triclinic ZrSe2Br2 (P-1), 2D sheet, 1 layer | DFT (LDA) (remark: doubtful: it includes the strain energy of another functional's geometry) | enthalpy of formation: -1.27 eV/atom
tetragonal AlFe2 (I41/amd), (0 0 1) surface plane, 5.6 Å film | PBEsol+DMFT | largest long-lived d-shell local moment in the paramagnetic state: 1.857 μ_B | highest instantaneous on-site magnetic moment of the d electrons: 2.306 μ_B
tetragonal GaIr2LaGe (P4/nmm) | rev-vdW-DF2 | calculated band gap: 0.00 eV
In4PAsSb2 (P-4m2), Ge substituting for Sb, 1 in 8 | DFT-HSE06 | substitution energy E_sub: 1.09 eV